DFT results

Q: What does hybrid DFT (HSE06) give for Zn4SeSPo2 (I-4, tetragonal) (uniaxial [110] strain of +1%)?
A: The lowest ω_opt(Γ) (< 0 if imaginary) is 52.49 cm⁻¹.

Task: estimate the SevenNet-l3i5 (machine-learned potential) result for FeCo2In4 (I4/mmm, tetragonal).
Answer: ΔHf 0.1 eV per atom

Task: estimate the DFT (r2SCAN) result for MgGa2HfO6 (R3) (-1.2% uniaxial strain along [11-20]).
Answer: static εr 15

Q: What does hybrid DFT (HSE06) give for YScAl2N4 (C2/m, monoclinic) (under biaxial strain of +3% in the (001) plane)?
A: The calculated smallest direct gap is 2.630 eV.

Task: estimate the DFT (r2SCAN) result for Mg2Ga2O5 (R3m, rhombohedral).
Answer: density 4.550 g/cc, average nearest-neighbour interatomic distance 1.945 Å, lattice constant a 3.207 Å, c lattice constant 32.95 Å and average distance from the Mg site to its 4 nearest neighbors 1.952 Å

Task: estimate the DFT (r2SCAN) result for MgCdO2 (R3m, rhombohedral) (under biaxial strain of +2.4% in the (0001) plane).
Answer: ΔE vs. the undeformed cell 8.172 meV per atom and average in-plane stress (σxx + σyy)/2 (tensile > 0) 3.945 GPa

Task: estimate the DFT (r2SCAN) result for LuMoN3 (Cmcm, orthorhombic).
Answer: lowest ω_opt(Γ) (< 0 if imaginary) 88.14 cm⁻¹, lattice thermal conductivity (κxx + κyy + κzz)/3 at room temperature 12.80 W/(m K) and average lattice thermal conductivity of the isotopically pure crystal at room temperature 12.94 W/(m K)

Task: estimate the TASK result for B5P2As2Sb (R3m, rhombohedral).
Answer: calculated smallest direct gap 1.943 eV